First-principles data

According to r2SCAN+U, V3O7 (space group P63/m) has a formation energy per atom of -2.30 eV/atom. Experiment gives V3O7 (C2/c) a formation enthalpy of -2327.9 kJ/mol, or -2.4127 eV/atom (298 K).

According to DFT (PBE), CrIrP (space group P-62m) has a formation energy per atom of -0.41 eV/atom.

At the DFT (PBE) level, Rb3Y2H8 (space group I4/mmm) shows a formation energy per atom of -0.34 eV/atom.

At the r2SCAN meta-GGA level, RbCuAlF6 (space group P4mm) shows a formation energy per atom of -2.99 eV/atom.